Simulation summary

According to HSE06, Tl2SrF4 (I4/mmm, #139) has a theoretical band gap of 4.00 eV.
At the r2SCAN level, SiC: 4H-SiC with 2 C, 1 F and 1 N added, in charge state +1, structure a51269 shows an energy from the start of -5.88 eV.